* Ag3Y6Al2In (Immm), constrained to the Mg3Y6Al2In lattice: PET-OMat-S (machine-learned potential) (remark: without LO-TO splitting) maximum zone-center phonon frequency (no LO-TO splitting) 218 1/cm
* LaAgZnAl2 (I-4m2): PBEsol (remark: without LO-TO splitting) maximum zone-center phonon frequency (no LO-TO splitting) 352 1/cm
* pyrite-type RuS2 (Pa-3), at 3 GPa: r2SCAN (remark: without LO-TO splitting) maximum zone-center phonon frequency (no LO-TO splitting) 440 1/cm
* cubic perovskite CaSnO3: LDA (remark: without LO-TO splitting) maximum zone-center phonon frequency (no LO-TO splitting) 776 1/cm
* ordered Sn0.1Ge0.3Si0.6 (I-4m2): PET-MAD-S 1.6 (machine-learned potential) (remark: without LO-TO splitting) maximum zone-center phonon frequency (no LO-TO splitting) 473 1/cm
* OsO4 (I-42m): HSE06+D3 (remark: without LO-TO splitting) maximum zone-center phonon frequency (no LO-TO splitting) 1064 1/cm
* La2BiO2 (I4/mmm): r2SCAN (remark: without LO-TO splitting) maximum zone-center phonon frequency (no LO-TO splitting) 431 1/cm
* LiRhF4 (Cmmm), +2.4% uniaxial strain along [010]: HSE06 (remark: without LO-TO splitting) maximum zone-center phonon frequency (no LO-TO splitting) 580 1/cm
* AsTe2 (C2/m), constrained to the SbTe2 lattice: rVV10 (remark: without LO-TO splitting) maximum zone-center phonon frequency (no LO-TO splitting) 195 1/cm
* Cd2Zn4S3Se3 (P3m1): Stillinger-Weber (force field) (remark: without LO-TO splitting) maximum zone-center phonon frequency (no LO-TO splitting) 432 1/cm
* hexagonal WN (P-6m2), applied [0001]–[1-100] shear of +0.75%: PBEsol (remark: without LO-TO splitting) maximum zone-center phonon frequency (no LO-TO splitting) 491 1/cm
* ScBiS3 (R3c), +1.6% strain applied along the [1-100] axis: PBEsol (remark: without LO-TO splitting) maximum zone-center phonon frequency (no LO-TO splitting) 335 1/cm